1. Al3Cu2Sc (P6/mmm): DFT-r2SCAN (remark: without LO-TO splitting) highest optical phonon frequency at Γ 520 cm⁻¹